{"compound": "4H-silicon carbide", "system": "nickel at an interstitial site, 4H, defect charge +1, N_unpaired = 1, free carriers ignored, 1e20 cm^-3 defects, mean over all directions", "method": "HSE06 (partly with r²SCAN force constants) + T-matrix and Boltzmann transport", "remark": "the same calculation in r2SCAN missed its lab check on dopants that give free carriers; the defect's scattering is probably a little low; leaves out scattering by the defect's spin or reorientation; rough, as its electronic state depends on the k-points", "κL (300 K, massless defect, IFC perturbation only) [W/(m K)]": 272}